{"compound": "GeSb2Te4", "system": "sheet", "method": "GGA-PBE", "remark": "doubtful", "valence band maximum below the vacuum level [eV]": 4.58}
{"compound": "SnS2", "system": "two-dimensional structure", "method": "r²SCAN+SOC", "valence band maximum below the vacuum level [eV]": 7.12}
{"compound": "ZrPtS2Se2", "system": "two-dimensional structure", "method": "r²SCAN", "remark": "doubtful", "valence band maximum below the vacuum level [eV]": 5.76}
{"compound": "CrGaS2Cl2", "system": "two-dimensional structure", "method": "r²SCAN", "remark": "doubtful", "valence band maximum below the vacuum level [eV]": 6.58}
{"compound": "ordered TiSnTe0.5S1.5Se2", "system": "two-dimensional structure, keeping the Hf2Sn2TeS3Se4 lattice", "method": "GGA-PBE", "remark": "doubtful", "valence band maximum below the vacuum level [eV]": 5.80}
{"compound": "WSeTe", "system": "two-dimensional structure", "method": "GGA-PBEsol", "remark": "doubtful", "valence band maximum below the vacuum level [eV]": 4.67}
{"compound": "InSe", "system": "two-dimensional structure, biaxial in-plane strain ε = +0.5%", "method": "HSE", "valence band maximum below the vacuum level [eV]": 6.43}
{"compound": "GaTe", "system": "two-dimensional structure", "method": "GGA-PBE", "valence band maximum below the vacuum level [eV]": 5.31}
{"compound": "ordered Hf0.5Zr0.5S2", "system": "two-dimensional structure, biaxial in-plane strain ε = +3%", "method": "GGA-PBE", "valence band maximum below the vacuum level [eV]": 6.62}
{"compound": "ordered W0.5Mo0.5Se2", "system": "two-dimensional structure", "method": "GGA-PBEsol", "valence band maximum below the vacuum level [eV]": 5.34}
{"compound": "MoSeTe", "system": "two-dimensional structure, biaxial in-plane strain ε = +2.4%", "method": "GGA-PBEsol", "remark": "doubtful", "valence band maximum below the vacuum level [eV]": 5.55}
{"compound": "HfSe2", "system": "two-dimensional structure", "method": "GGA-PBE", "valence band maximum below the vacuum level [eV]": 5.60}
{"compound": "ordered GaTe0.5Se0.25S0.25", "system": "two-dimensional structure, biaxial in-plane strain ε = +2.4%", "method": "LDA", "remark": "doubtful", "valence band maximum below the vacuum level [eV]": 5.64}
{"compound": "In4Ga2Se5S", "system": "two-dimensional structure, biaxial in-plane strain ε = -0.75%", "method": "GGA-PBEsol", "remark": "doubtful", "valence band maximum below the vacuum level [eV]": 6.03}
{"compound": "NiCl2", "system": "two-dimensional structure", "method": "GGA-PBE", "valence band maximum below the vacuum level [eV]": 6.63}
{"compound": "PbPS3", "system": "two-dimensional structure, biaxial in-plane strain ε = +4%", "method": "HSE", "valence band maximum below the vacuum level [eV]": 6.65}
{"compound": "Mo2SeTe3", "system": "sheet", "method": "GGA-PBEsol", "remark": "doubtful", "valence band maximum below the vacuum level [eV]": 5.14}
{"compound": "ordered PbS0.5Se0.25Te0.25", "system": "two-dimensional structure", "method": "GGA-PBE", "remark": "doubtful", "valence band maximum below the vacuum level [eV]": 4.33}
{"compound": "ordered Sn0.5Ge0.5Se2", "system": "two-dimensional structure, biaxial in-plane strain ε = -1.2%", "method": "GGA-PBE", "valence band maximum below the vacuum level [eV]": 5.69}
{"compound": "Sb2SeTe2", "system": "two-dimensional structure, biaxial in-plane strain ε = +1%", "method": "HSE06@PBE", "remark": "doubtful: the step to a band edge, which was taken from another method's bands, may not hold here", "valence band maximum below the vacuum level [eV]": 5.84}
{"compound": "ZrSe2", "system": "two-dimensional structure, keeping the SnSe2 lattice", "method": "r²SCAN", "valence band maximum below the vacuum level [eV]": 6.14}
{"compound": "BiSBr", "system": "two-dimensional structure", "method": "GGA-PBE", "valence band maximum below the vacuum level [eV]": 6.58}
{"compound": "HfO2", "system": "sheet, on the lattice of PtO2", "method": "GGA-PBE", "valence band maximum below the vacuum level [eV]": 8.16}
{"compound": "SnPtSe4", "system": "sheet, +3% biaxial strain in its plane", "method": "GGA-PBEsol", "valence band maximum below the vacuum level [eV]": 5.73}
{"compound": "ordered BiAsSe0.5TeS1.5", "system": "two-dimensional structure, keeping the Bi2Sb2SeTe2S3 lattice", "method": "r²SCAN+rVV10", "remark": "doubtful", "valence band maximum below the vacuum level [eV]": 5.88}
{"compound": "W2Se3Te", "system": "sheet, +1.6% biaxial strain in its plane", "method": "r²SCAN+SOC", "remark": "doubtful", "valence band maximum below the vacuum level [eV]": 4.75}
{"compound": "Bi2SeTe2", "system": "sheet", "method": "GGA-PBE", "remark": "doubtful", "valence band maximum below the vacuum level [eV]": 5.92}
{"compound": "GeBiInTe4", "system": "two-dimensional structure, -1.2% uniaxial strain along the shortest lattice vector", "method": "HSE", "remark": "doubtful: the cells may differ in a second way, such as a distortion that only some of them made, so their differences needn't come from the stated change", "valence band maximum below the vacuum level [eV]": 5.50}
{"compound": "CdO", "system": "two-dimensional structure, biaxial in-plane strain ε = -1.2%", "method": "HSE", "valence band maximum below the vacuum level [eV]": 4.70}
{"compound": "SnPtSSe3", "system": "two-dimensional structure", "method": "HSE06@PBE", "remark": "doubtful", "valence band maximum below the vacuum level [eV]": 5.94}
{"compound": "ZrSeTe", "system": "sheet", "method": "LDA", "remark": "doubtful", "valence band maximum below the vacuum level [eV]": 5.83}
{"compound": "TlI", "system": "two-dimensional structure, biaxial in-plane strain ε = +3%", "method": "r²SCAN+rVV10", "valence band maximum below the vacuum level [eV]": 5.65}